First-principles data

porous organosilicate glass (SiCOH) with two methyl groups to three Si (modelled as Si27C18O45H54), one N2 molecule, at one cell's bottleneck, centred 2.98 Å from the nearest atom of the undisturbed glass, closest contact N to H 2.96 Å by rev-vdW-DF2 on r2SCAN+rVV10 geometries (remark: not checked against measurements; the glass is a bond-switching model; what the saddle joins is unconfirmed; a lower path may be missing; the top is approximate, as no saddle converged) -> barrier to permeation (highest point of the easiest path through the glass, relative to the free gas) -0.11 eV, barrier to diffusion (highest point of the easiest path through the glass, relative to the lowest site) 0.08 eV
glassy SiO2, one H2O molecule, bottleneck geometry for a single cell: centre to nearest atom of the empty glass 2.48 Å, shortest guest–glass separation H···O 1.86 Å by rev-vdW-DF2 on r2SCAN+rVV10 geometries (remark: the same calculation in r2SCAN+rVV10 missed its lab check on average over such films; a learned potential made the glass; the gas only turns or shifts at the saddle; the barrier is only a lower bound for its path; one of the path's saddles is unconfirmed, so the barrier may be too low; the top is approximate, as no saddle converged) -> barrier to permeation (highest point of the easiest path through the glass, relative to the free gas) -0.12 eV, barrier to diffusion (highest point of the easiest path through the glass, relative to the lowest site) 0.26 eV